First-principles data

Q: What does LAK on r²SCAN geometries give for an O atom (bonded to 3 In; 3.64 Å from the defect) at an O vacancy holding two H (charge 0; as two H on metals; the missing O was bonded to 4 In; nearest metals In at 2.0 Å, In at 2.1 Å, In at 2.9 Å, In at 3.2 Å and In at 3.6 Å) in In2O3 in the amorphous phase (remark: such values missed their lab check; a learned potential made the glass; the structure isn't a minimum in HSE06)?
A: The C_Q(¹⁷O) is 4.77 MHz.

Task: estimate the HSE06 on r²SCAN geometries result for an O atom (bonded to 4 In; 3.75 Å from the defect) at interstitial H (charge -1; as a hydroxyl; nearest metals In at 2.6 Å, In at 2.7 Å, In at 2.7 Å, In at 2.8 Å and In at 2.9 Å) in amorphous 10:1:1 indium-gallium-zinc oxide (remark: such values missed their lab check; a learned potential made the glass; it may ionize in a larger cell; metals trap two of the electrons, and in HSE06 such forms are almost never as stable as charge +1; the sign means little, as η is near 1).
Answer: C_Q(¹⁷O) 2.02 MHz

Q: What does r²SCAN give for an O atom (bonded to 1 In, 1 Ga and 1 Zn; 3.53 Å from the defect) at an O vacancy holding two H (charge +2; as one H on metal and a hydroxyl; the missing O was bonded to 2 In, 1 Ga and 1 Zn; nearest metals Ga at 1.8 Å, In at 2.2 Å, Zn at 2.5 Å, In at 2.5 Å and In at 3.6 Å) in amorphous 2:3:1 indium-gallium-zinc oxide (remark: such values missed their lab check; a learned potential made the glass)?
A: The C_Q(¹⁷O) is 5.24 MHz and the asymmetry parameter η of the electric field gradient tensor is 0.70.

Q: What does r²SCAN with semicore states give for an O atom (bonded to 3 In and 1 Zn at 1.99 to 2.28 Å) in amorphous 4:2:3 indium-gallium-zinc oxide (quenched sample no. 4, free of defects) (remark: such values missed their lab check; a learned potential made the glass)?
A: The C_Q(¹⁷O) is 2.11 MHz.